{"compound": "Fddd Ag2SeO4(001) with a P63/mmc Ta2GaC(0001) overlayer", "method": "r2SCAN+rVV10", "remark": "this method failed a lab check: work of separation", "ideal work of separation [J/m²]": 5.49}
{"compound": "Fm-3m Pt(110)/C2/c ZrMo2O8(001) contact", "method": "r2SCAN+rVV10 with HSE06 band edges", "remark": "this method failed a lab check: a barrier's change between two metals on one substrate", "electron barrier height [eV]": 0.67, "hole barrier height [eV]": 3.66}
{"compound": "MgY on ZnO(0001)", "method": "r2SCAN with HSE06 band edges", "remark": "this method failed its lab check", "electron barrier height [eV]": -0.09, "hole barrier height [eV]": 2.59}
{"compound": "monolayer α-In2Se3 (tetrahedral In down) on Sc(10-10)", "method": "r2SCAN+rVV10", "remark": "the sheet didn't stay whole", "rigid work of separation [J/m²]": 7.424, "interlayer spacing at the contact [Å]": 0.509, "contact work function [eV]": 3.667, "vacuum level shift on adding the 2D layer [eV]": 1.633}
{"compound": "Mo2N(101) covered by RuAl(110)", "method": "r2SCAN+rVV10", "remark": "the interface didn't stay intact; this method failed its lab check", "ideal work of separation [J/m²]": 4.00, "W_adh (upper limit 2 × metal surface energy) [J/m²]": 4.00, "wetting angle [degrees]": 61}
{"compound": "F-43m ZnTe(110) on F-43m GaSb(110)", "method": "r2SCAN+rVV10 with HSE06 band edges", "valence band lineup (film measured from the substrate) [eV]": -0.77, "experiment": "the interface of GaSb with ZnTe: valence band offset 0.34 eV (GaSb's edge is the higher, (110) face, crystalline ZnTe on GaSb(110), photoemission)"}
{"compound": "interstitial Ni at the SiO2/Si(001) interface, model with a dimer", "system": "0.42×10¹⁴ cm⁻²", "method": "r2SCAN", "remark": "another sort of site lies lower; an idealized interface; this method failed its lab check", "segregation energy from bulk Si [eV]": -0.23, "dopant-induced potential step at the SiO2/Si interface (positive when SiO2 bands rise relative to Si) [eV]": -0.01}
{"compound": "P63/mmc Re(0001)/R-3m Bi2Se3(0001) contact", "method": "r2SCAN+rVV10 with HSE06 band edges", "remark": "this method failed a lab check: a barrier's change between two metals on one substrate", "hole barrier height [eV]": 1.06}
{"compound": "a-Al2O3 with a crystalline Ti3Mg metal gate", "method": "r2SCAN", "remark": "a learned potential made the glass; this method failed its lab check", "effective work function [eV]": 3.524}
{"compound": "C2/c Y2MoO6(110) with a Fm-3m VH2(111) overlayer", "method": "r2SCAN+rVV10", "shortest interatomic distance across the interface [Å]": 2.00, "dipole potential step across the interface [eV]": -0.32}
{"compound": "a-Al2O3 with a Zn3Hf metal gate", "method": "r2SCAN with HSE06 band edges", "remark": "a learned potential made the glass; doubtful", "hole barrier height [eV]": 4.411}
{"compound": "monolayer Bi2Te3 on TiN(110)", "method": "r2SCAN+rVV10", "rigid work of separation [J/m²]": 1.359, "interlayer spacing at the contact [Å]": 2.518, "contact work function [eV]": 3.103, "vacuum level shift on adding the 2D layer [eV]": 1.136}